wurtzite GaN (space group P63mc), Cd on Ga's site next to P on N's site, charge 0, spin 1/2, about Cs symmetry, nucleus: Ga with 3 N at 1.92 to 1.94 Å and 1 P at 2.22 Å, 2.22 Å from the atom with the most spin, mean of 2 alike by HSE06 (remark: the isotropic part lacks core polarization) → smallest-magnitude principal value of the ⁶⁹Ga hyperfine tensor -49.5 MHz, intermediate-magnitude principal value of the ⁶⁹Ga hyperfine tensor -53.7 MHz, largest-magnitude principal value of the ⁶⁹Ga hyperfine tensor -55.3 MHz